Computed values

Compound, Case, Functional, Remark, Ionization energy [eV]
BiSbSe3, two-dimensional crystal, DFT-PBEsol, -, 5.56
ZrSn3Se8, two-dimensional crystal, DFT-r2SCAN, -, 6.06
SnSiS2Se2, two-dimensional crystal, DFT (LDA), -, 6.10
magnesium chloride, "two-dimensional crystal, -0.5% biaxial strain in its plane", HSE12s, -, 9.38
Sb4S3Se3, "sheet, +1% biaxial strain in its plane", SCAN, doubtful, 5.72
AlSe, "sheet, -1% biaxial strain in its plane", DFT-PBEsol, -, 5.95
As2Se3, sheet, DFT-r2SCAN, -, 5.23
cadmium chloride, two-dimensional crystal, DFT-PBEsol, -, 7.90
cadmium bromide, "two-dimensional crystal, +2% uniaxial strain in its plane, at right angles to a shortest lattice vector, other dimensions held", DFT-PBEsol, -, 7.20
WSSe, sheet, r2SCAN+rVV10, doubtful, 6.01
Sn3TeSeS4, two-dimensional crystal, HSE06@PBE, doubtful, 6.51
indium monoselenide, two-dimensional crystal, DFT-r2SCAN, -, 6.22
ScGeBiTe4, two-dimensional crystal, WC, doubtful, 5.76
Hf4ZrSe10, "sheet, +0.75% biaxial strain in its plane", HISS+SOC, -, 6.39
GaB3N2P2, "two-dimensional crystal, -1% uniaxial strain in its plane, at right angles to a shortest lattice vector", LAK, doubtful, 5.41
Sb4SSeTe4, "two-dimensional crystal, +2% uniaxial strain along a shortest lattice vector, other dimensions held", DFT-PBEsol, doubtful, 5.00
Sn2S3Se, sheet, r2SCAN-L, -, 6.44
Mo2S2SeTe, two-dimensional crystal, DFT-PBEsol, doubtful, 5.67
Pt3S2Te2Se2, "sheet, +1% biaxial strain in its plane", PBE0@PBE, -, 5.92
Sn2GeSe6, "two-dimensional crystal, +0.5% biaxial strain in its plane", DFT-r2SCAN, -, 6.22
HfSSe, "two-dimensional crystal, on the lattice of TaSSe", DFT (LDA), -, 5.95
WMoS3Se, "two-dimensional crystal, -1% uniaxial strain in its plane, at right angles to a shortest lattice vector", DFT-r2SCAN, doubtful, 6.08
Sn4Se3Te, "two-dimensional crystal, +1.5% biaxial strain in its plane", DFT-r2SCAN, -, 4.76
Ge2SSe3, sheet, DFT-r2SCAN, doubtful, 6.07